Within PBEsol+D3(BJ), ordered In₀.₅Ga₀.₅Se (space group No. 187) ((0001)-plane biaxial strain: +0.8%) is found to have an average electron effective mass of 0.08 mₑ.

Within PBEsol, yttrium niobate (YNbO₄) (space group No. 115) (remark: without LO-TO splitting) is found to have a top zone-centre optical mode of 648 cm-1. Measurements on YNbO4 (M fergusonite (monoclinic), C2/c) find a highest zone-centre phonon of 832 cm⁻¹ (Raman-active modes only, Raman spectroscopy).

ordered Sn₀.₅Ge₀.₅ (space group No. 186) (under uniaxial strain of +1.2% in the [0001] direction) was studied in MACE-MPA-0 (machine-learned potential) (remark: without LO-TO splitting), where its top zone-centre optical mode equals 190 cm-1.

ordered Sn₀.₂₅Ge₀.₁₂₅Si₀.₆₂₅ (space group No. 160) (+2% (100) biaxial strain, out-of-plane dimension fixed) was studied in PBE, where its strain-induced change in total energy equals 9.523 meV per atom and its mean in-plane stress (negative in compression) equals 2.960 GPa.